Crystal & System & Theory & Remark & Shortest bond from adsorbate Cl to surface Cu [Å] & Maximum change in Si–Si bond length upon adsorption [Å] & Largest change in Si-Cl bond length on adsorption [Å] \\
\hline
Cu(100) with adsorbed Si2Cl6 and no other surface species or termination layer & molecularly adsorbed at 0.99 per nm² & r2SCAN+rVV10 & at best metastable, as a reacted form is lower in r2SCAN+rVV10 & 3.02 & 0.030 & 0.009 \\